Simulation summary

When a free-standing (001) film of 6 cation layers cut from polar orthorhombic (Pca21) HfO2 (polar axis c, at +1.5% biaxial strain, bare, faces named by its polarization as cut) is calculated with r2SCAN+rVV10 (remark: this method missed its lab check; the film left that phase as it relaxed, and what it became depends on the search), the change from the bulk in the spacing between cation layers 1 and 2 (counted from the polarization's positive face) is 4.2 %, the change from the bulk in the spacing between cation layers 2 and 3 (counted from the polarization's positive face) is 3.7 %, the change from the bulk in the spacing between cation layers 3 and 4 (counted from the polarization's positive face) is 3.4 %, the change from the bulk in the spacing between cation layers 4 and 5 (counted from the polarization's positive face) is 3.7 % and the change from the bulk in the spacing between cation layers 5 and 6 (counted from the polarization's positive face) is 4.2 %.
When an isolated slab with 5 metal-atom layers built from bulk P42/nmc ZrO2 in the (101) orientation (planes indexed in a 3.6 × 3.6 × 5.2 Å lattice, strained by +1.5% along both in-plane axes, bare surfaces) is calculated with r2SCAN+rVV10 (remark: this method missed its lab check; it may have no barrier to the lower form; only metastable), the change from the bulk in the spacing between cation layers 1 and 2 (counted from the surface, mean of both faces) is -1.1 % and the change from the bulk in the spacing between cation layers 2 and 3 (counted from the surface, mean of both faces) is -0.1 %.
We ran r2SCAN+rVV10 on a free-standing (010) film of 6 cation layers cut from monoclinic (P21/c) Hf0.5Zr0.5O2 (Hf and Zr in alternate planes, at +3% biaxial strain, bare) (remark: this method missed its lab check) and found that its change from the bulk in the spacing between cation layers 1 and 2 (counted from the face with the higher vacuum level) is -6.1 %, its change from the bulk in the spacing between cation layers 2 and 3 (counted from the face with the higher vacuum level) is 5.2 %, its change from the bulk in the spacing between cation layers 3 and 4 (counted from the face with the higher vacuum level) is 0.7 %, its change from the bulk in the spacing between cation layers 4 and 5 (counted from the face with the higher vacuum level) is 5.2 % and its change from the bulk in the spacing between cation layers 5 and 6 (counted from the face with the higher vacuum level) is -6.5 %.